Calculated properties

When one H2 molecule on free-standing graphene with a six-atom hole (one ring) is calculated with rev-vdW-DF2 on r2SCAN+rVV10 geometries (remark: r2SCAN+rVV10 missed its lab check on the few such cases measured; the molecule can also react with the sheet), the physisorption energy (negative if bound) is -0.053 eV.

We ran HSE06-D3(BJ)//r2SCAN+rVV10 on the reaction GaCH3(g) → GaCH3* (adsorption of a growth species) on GaN(000-1) surface with hydrogen adatoms (H on 3 of every 4 surface atoms, 1.05 nm² slab cell) (remark: not checked against measurements) and found that its ΔE_ads (negative when energetically favorable) is -1.42 eV.

When one H2 molecule on free-standing monolayer 1H-WS2 with one S vacancy in the upper face is calculated with HSE06-D3(BJ) on r2SCAN+rVV10 geometries (remark: r2SCAN+rVV10 missed its lab check on the few such cases measured; the molecule can also react with the sheet), the adsorption energy (in its physisorption well on the upper side, negative if bound) is -0.104 eV.

We ran RPBE-D3//r2SCAN+rVV10 on AlCl3 adsorbed on fluorinated monoclinic HfO2(001) with 7.6 bridging F per nm² (molecular adsorption, coverage 0.95 nm⁻²) (remark: not checked against measurements; one of several forms of this termination; the surface is metastable, as it has a lower form) and found that its binding energy relative to ½ Al2Cl6 (negative = more stable than ½ Al2Cl6) is -1.15 eV.

When O/Pd(111) (O at 1.7 at./nm², strongest binding site) is calculated with r2SCAN+rVV10 on rescaled rev-vdW-DF2 geometries (remark: the same calculation in rev-vdW-DF2 missed its lab check on pure metals), the formation energy of adsorbed O from H2O(g) with H2(g) as by-product (negative means exothermic) is 0.88 eV.

When Si/Al(111) (Si at 2.0 at./nm², strongest binding site) is calculated with BEEF-vdW on rescaled rev-vdW-DF2 geometries (remark: the same calculation in rev-vdW-DF2 missed its lab check on pure metals), the adsorption energy (Si taken from solid Si, negative if exothermic) is 0.59 eV.

When the AlCl3/β-Si3N4(0001) adsorption system with site densities of 6.0 per nm² for OH and 6.0 per nm² for NH (molecular adsorption, coverage 0.67 nm⁻²) is calculated with HSE06-D3//r2SCAN+rVV10 (remark: not checked against measurements; the surface is metastable, as it has a lower form; a bond of the surface opens), the binding energy relative to ½ Al2Cl6 (negative = more stable than ½ Al2Cl6) is -1.59 eV.

When AlMe2Cl adsorbed on fluorinated anatase TiO2(101), with 5.2 terminal F and 5.2 bridging F per nm² (molecular adsorption, coverage 0.86 nm⁻²) is calculated with ωB97M-V//r2SCAN+rVV10 (remark: not checked against measurements; a bond of the surface opens), the adsorption energy referenced to ½ [Me2AlCl]2 is -0.07 eV.

We ran RPBE on rescaled rev-vdW-DF2 geometries on atomic nitrogen adsorbed on the silicon-terminated (021) surface of ZrSi2 (axes c < a < b, 1.6 N atoms/nm², most stable site) (remark: the same calculation in rev-vdW-DF2 missed its lab check on pure metals) and found that its energy change on dissociating gaseous NH3 into one N adatom and 3/2 H2(g) (negative if energy is released) is 0.16 eV.

We ran rev-vdW-DF2 on AlMe2Cl adsorbed on θ-TaN(0001), with a full layer of NH in the places of the next N (molecular adsorption, coverage 1.12 nm⁻²) (remark: not checked against measurements; an idealized termination) and found that its adsorption energy referenced to ½ [Me2AlCl]2 is -0.35 eV.

We ran RPBE-D3//r2SCAN+rVV10 on AlMe2Cl adsorbed on hydroxylated hexagonal La2O3(0001), with 10.0 OH per nm² (molecular adsorption, coverage 0.83 nm⁻²) (remark: not checked against measurements; one of several forms of this termination; the surface is metastable, as it has a lower form) and found that its adsorption energy referenced to ½ [Me2AlCl]2 is -1.93 eV.

When a single Ne atom on free-standing single-layer 1H-WS2 with a monovacancy in the upper S plane is calculated with HSE06-D3(BJ) on r2SCAN+rVV10 geometries (remark: r2SCAN+rVV10 missed its lab check on the few such cases measured), the adsorption energy (in its physisorption well on the upper side, negative if bound) is -0.054 eV.